Simulation summary

- HfTiSi2 (Pmn21, #31): HSE density of states within about 0.2 eV of the Fermi level 0.189 states/eV per atom
- Ti2SSeTe2 (P3m1): r2SCAN+SOC density of states within about 0.2 eV of the Fermi level 0.593 states/eV per atom
- Ti4VC4 (I4/m), on the lattice of Ti4HfC4: optB88-vdW density of states within about 0.2 eV of the Fermi level 0.553 states/eV per atom
- CoNiW2P4 (P-3m1, #164): r²SCAN density of states within about 0.2 eV of the Fermi level 0.308 states/eV per atom
- TiNbRu2 (P4/mmm, #123), shear strain of +1.2% between the [100] and [001] directions: HSE density of states within about 0.2 eV of the Fermi level 0.533 states/eV per atom, mean Fermi velocity 4.836 10⁵ m/s, energy relative to the unstrained cell 0.677 meV/atom, shear stress 1.206 GPa
- rock-salt ThN (Fm-3m): HSE density of states within about 0.2 eV of the Fermi level 0.384 states/eV per atom, mean Fermi velocity 9.245 10⁵ m/s
- Ag2SnH6 (Fm-3m): r2SCAN+SOC density of states within about 0.2 eV of the Fermi level 0.041 states/eV per atom
- LaLiBi2 (P4/nmm, #129): r²SCAN (remark: doubtful) density of states within about 0.2 eV of the Fermi level 0.247 states/eV per atom
- LuZr3In2 (P-3m1, #164), lattice parameters set to HfZr3In2 values: r²SCAN density of states within about 0.2 eV of the Fermi level 0.834 states/eV per atom
- WNbSiN (Pmm2, #25): AM05 density of states within about 0.2 eV of the Fermi level 0.389 states/eV per atom, mean Fermi velocity 4.692 10⁵ m/s
- ZrTiTe4 (C2/m, #12), 3 GPa: LDA density of states within about 0.2 eV of the Fermi level 0.402 states/eV per atom
- CaRu3B2 (P6/mmm, #191), lattice parameters set to CaCo3B2 values: GGA-PBEsol density of states within about 0.2 eV of the Fermi level 0.735 states/eV per atom, Drude plasma energy (mean over directions) 6.060 eV, Drude plasma energy (in the basal plane) 4.883 eV, Drude plasma energy (along c) 7.904 eV, resistivity times mean free path, ρλ (mean over directions) 6.332 10⁻¹⁶ Ω m², resistivity times mean free path, ρλ (in the basal plane) 8.734 10⁻¹⁶ Ω m²
- V3Au2 (I4/mmm, #139): GGA-PBEsol density of states within about 0.2 eV of the Fermi level 0.770 states/eV per atom, shear modulus (Hill average) 54.28 GPa, Young's modulus (Hill average) 148.9 GPa, elastic constant C11 261.1 GPa, elastic constant C12 151.2 GPa, elastic constant C13 173.7 GPa
- TaC (Cmcm, #63): r²SCAN density of states within about 0.2 eV of the Fermi level 0.253 states/eV per atom, mean Fermi velocity 7.664 10⁵ m/s
- V2Nb2CN3 (P4mm, #99): r²SCAN density of states within about 0.2 eV of the Fermi level 0.708 states/eV per atom
- Mg2Y2LuIn (P-3m1, #164): r2SCAN+SOC density of states within about 0.2 eV of the Fermi level 0.718 states/eV per atom